Simulation summary

Nb2Ni9Ag in P4/mmm was studied in DFT (r2SCAN), where its formation energy equals -0.11 eV/atom. monoclinic Zr-Au-Zn compound ZrAuZn3 in P21/m was studied in DFT (r2SCAN), where its volume equals 16.2 Å³/atom. monoclinic Ba-Ni-In compound Ba2NiIn in Cm was studied in r2SCAN+rVV10, where its nearest neighbours (Ni–In) equals 2.61 Å and its nearest neighbours (Ba–Ni) equals 3.21 Å. monoclinic C5H3CdN5O2 in P21/c was studied in r2SCAN+rVV10, where its gap slope with pressure equals -88.9 meV/GPa, its calculated gap slope with log volume equals 1.30 eV, its calculated least direct gap slope with log volume equals 1.07 eV and its hydrostatic bulk modulus equals 14.7 GPa.